DFT results

| Compound | Symmetry | System | Theory | Remark | Surface energy relative to the bulk and H2 molecules [J/m²] |
|---|---|---|---|---|---|
| Si3GeSn2 | Imm2 | (100) surface, 8.2 Å film, hydrogen-capped | PET-OMAD-S (machine-learned potential) | - | 0.242 |
| Sn2GeSi | R3m, No. 160 | (11-20) face, 4.2 Å thick hydrogen-passivated film | DFT-r2SCAN | doubtful: it includes the strain energy of another functional's geometry | 0.198 |
| SnSi5 | Imm2, No. 44 | (010) face, 5.9 Å thick hydrogen-passivated film | DFT-PBEsol | - | 0.182 |
| 4H-germanium | P6_3/mmc, No. 194 | (0001) face, 13.2 Å thick hydrogen-passivated film | DFT (LDA) | doubtful: it includes the strain energy of another functional's geometry | 0.228 |
| lonsdaleite (C) | P63/mmc | (10-11) surface, 4.8 Å film, hydrogen-capped | DFT-PBE | - | -0.947 |
| SnSi2 | I-4m2, No. 119 | (100) face, 8.2 Å thick hydrogen-passivated film | PET-OMAD-S (machine-learned potential) | - | 0.212 |
| SnSiGe2 | I-42d, No. 122 | (110) face, 4.2 Å thick hydrogen-passivated film | DFT (LDA) | doubtful: it includes the strain energy of another functional's geometry | 0.172 |
| zinc-blende SnC | F-43m | (110) surface, 9.0 Å film, hydrogen-capped | DFT (LDA) | doubtful: it includes the strain energy of another functional's geometry | -0.320 |
| elemental silicon | Ia-3, No. 206 | (110) face, 11.8 Å thick hydrogen-passivated film | RPBE | doubtful: it includes the strain energy of another functional's geometry | 0.137 |
| SnGeSi | C2/m, No. 12 | (001) face, 5.3 Å thick hydrogen-passivated film | PET-OMat-S (machine-learned potential) | - | 0.464 |
| wurtzite carborundum | - | (10-10) face, 8.0 Å thick hydrogen-passivated film | DFT (LDA) | - | -0.275 |
| Si3Ge2Sn | Imm2 | (100) surface, 8.0 Å film, hydrogen-capped | PET-MAD-S 1.6 (machine-learned potential) | - | 0.331 |
| lonsdaleite-type elemental tin | - | (0001) face, 7.6 Å thick hydrogen-passivated film | vdW-DF-C09 | - | 0.411 |
| zinc-blende SiGe | F-43m | (110) surface, 9.8 Å film, hydrogen-capped | PET-MAD-S 1.6 (machine-learned potential) | - | 0.319 |
| Sn3Ge2Si | P3m1, No. 156 | (11-20) face, 6.4 Å thick hydrogen-passivated film | DFT-PBEsol | - | 0.252 |
| SnSi2Ge3 | P3m1 | (11-20) surface, 8.1 Å film, hydrogen-capped | DFT-PBEsol | - | 0.232 |
| GeSi3 | P3m1, No. 156 | (11-20) face, 7.7 Å thick hydrogen-passivated film | MACE-MPA-0 (machine-learned potential) | - | 0.086 |
| Ge3Si | P3m1, No. 156 | (11-20) face, 5.9 Å thick hydrogen-passivated film | PET-MAD-S 1.6 (machine-learned potential) | - | 0.385 |
| SnGe5 | Imm2, No. 44 | (010) face, 6.2 Å thick hydrogen-passivated film | PET-OMAD-S (machine-learned potential) | - | 0.321 |
| SiSn | Imm2, No. 44 | (100) face, 8.4 Å thick hydrogen-passivated film | PET-OMat-S (machine-learned potential) | - | 0.124 |
| SnGe | Pmma | (001) surface, 18.5 Å film, hydrogen-capped | PET-OMat-S (machine-learned potential) | - | 0.682 |
| SnSi3 | Pmma, No. 51 | (100) face, 7.9 Å thick hydrogen-passivated film | DFT-r2SCAN | doubtful: it includes the strain energy of another functional's geometry | 0.098 |
| SnGe4Si | Imm2, No. 44 | (010) face, 6.2 Å thick hydrogen-passivated film | DFT-PBE | doubtful: it includes the strain energy of another functional's geometry | 0.321 |
| GeSi5 | Imm2, No. 44 | (010) face, 11.7 Å thick hydrogen-passivated film | DFT-PBE | - | 0.139 |